First-principles data

compound; case; method; strongest force attracting the TiH species back towards the surface [eV/Å]; increase in TiH height at maximum force F_max [Å]; θ of ejected TiH (from the normal, on clearing the surface) [degrees]; in-plane translational energy of TiH on leaving the surface [eV]; internal kinetic energy E_kin,int of TiH on clearing the surface [eV]; E_kin of the slab at the instant the ejected TiH clears the surface [eV]
bare TiN(100) + 5.6 H/nm²; recoil ejection of TiH from the surface, simulated at 0 K in a 0.71 nm² cell, one trajectory: TiH (4 Ti-N and 1 Ti-H bonds to the surface, Ti 2.19 Å below the highest atom) kicked as a whole along the outward normal with 8.847 eV; r²SCAN molecular dynamics; 3.60; 1.33; 25; 0.14; 0.01; 0.55